DFT results

Within r2SCAN (VASP, unrelaxed), sample 1 of the a-Ti0.62(Si,Ge)0.38/Si0.5Ge0.5 contact stack with As in place of Ge in the film (site 4, coordination shell of 4 Ti, 1 Ge and 2 Si) is found to have an E_seg (bulk → site) of -1.10 eV and a ΔΦBn of -0.034 eV.

the As impurity occupying Ge site 3 in the amorphous Ti0.50Ge0.50 contact film on Ge (sample 1, neighbouring atoms: 5 Ti and 2 Ge) was studied in HSE06+SOC, where its E_seg (bulk → site) equals -1.20 eV and its ΔΦBn equals -0.041 eV.